Computed values

Crystal & Symmetry & System & Method & Remark & Result \\
\hline
CaPbTi2O6 & Amm2 & neutral Ti interstitial, 40-atom cell & HISS & doubtful & total spin moment per cell 0.000 Bohr magnetons \\
germanium disulfide & No. 122 & substitutional antimony impurity at the germanium site, 1 in 16 & PBEsol+D3(BJ) & - & total spin moment per cell 1 Bohr magnetons; maximum site-projected spin moment 0.175 Bohr magnetons \\
AgCd$_2$AlSe$_4$ & No. 121 & (100) surface plane, 9.0 Å film & r²SCAN+D3(BJ)-ATM & - & electron affinity (EA) 4.67 eV \\
MnFe$_7$ & No. 139 & substitutional cadmium impurity at the manganese site, 1 in 4 & PBEsol+DMFT & - & highest long-lived on-site d-electron moment in the paramagnetic (PM) phase 3.100 Bohr magnetons; maximum instantaneous local moment of a d shell 3.391 Bohr magnetons \\
chalcopyrite silver gallium telluride & - & substitutional aluminum impurity at the silver site, 1 in 8 & SevenNet-0 (machine-learned potential) & - & substitution energy E$_{sub}$ -0.25 eV \\
PdNi$_5$ & No. 189 & (10$\bar{1}$0) surface plane, 7.5 Å film & DFT-PBEsol & - & net spin moment 0.68 μB per atom \\
Ta$_3$S$_4$ & No. 176 & - & DFT-PBEsol & - & formation energy per atom -1.12 eV/atom \\
NiAgAl$_3$ & No. 160 & - & HISS & - & mean density of states in a window of roughly ±0.4 eV centred on E$_F$ 0.326 states/eV per atom \\